(110) Pd8Si2S surface [C2/m, #12], slab thickness = 3.8 Å
functional: TM
work function: 4.59 eV

Ag2GeTe3 [Cc, #9]
functional: SevenNet-0 (machine-learned potential)
cell volume per atom: 32.4 A^3/atom

(101) Au4Fe surface [I4/mmm, #139], slab thickness = 8.4 Å
functional: DFT-HSE06
work function: 4.88 eV

CdNa6Ge2 [C2/m, #12]
functional: r2SCAN+SOC
DOS within ~0.4 eV of E_F: 0.126 states/eV per atom